Calculated properties

We ran r2SCAN meta-GGA on the (110) surface plane of B3BeLaRe (Pbam) and found that its surface energy γ is 2.01 J m⁻².
We ran r2SCAN meta-GGA on the (001) surface of Hf2OsBi (P4/mmm) and found that its surface energy γ is 0.12 J m⁻².
When the (311) surface plane of B6ErHoOs (Pbam) is calculated with DFT-LDA, the surface energy γ is 2.82 J m⁻².
We ran r2SCAN meta-GGA on the (41-50) surface plane of GeMg13Se7Te7 (R3) and found that its surface energy γ is 0.37 J m⁻².